Simulation summary

c-BN, B self-interstitial (B_i), charge 0, spin 1/2, about C2v symmetry, nucleus: B with 4 N at 1.43 to 1.60 Å, 1.43 Å from the atom with the most spin, mean of 2 alike by HSE (remark: in a test radical the isotropic part was over 25% off the all-electron value) -> ¹¹B Fermi contact term A_iso -12.9 MHz, ¹¹B anisotropic hyperfine constant b (A∥ = a + 2b) 2.42 MHz